Q: What does ωB97X-D3(BJ) give for the TiBr4···CH3SH precursor complex on the gas-phase protolysis pathway to Ti(CH3S)Br3 + HBr (singlet)?
A: The Ti-Br distance (bond that the reaction breaks) is 2.35 Å, the Ti-Br Mayer bond order (bond that the reaction breaks) is 1.13, the H-S distance (bond that the reaction breaks) is 1.34 Å, the H-S Mayer bond order (bond that the reaction breaks) is 0.95, the Ti-S distance (bond that the reaction forms) is 2.63 Å and the Ti-S Mayer bond order (bond that the reaction forms) is 0.50.